Computed values

Al2Mn in P6/mmm / PBEsol+SOC (remark: not the ground state) / DOS near E_F (about ±0.4 eV) 0.774 states/eV per atom / highest spin moment of any atom 2.392 Bohr magnetons / maximum absolute local orbital moment 0.019 Bohr magnetons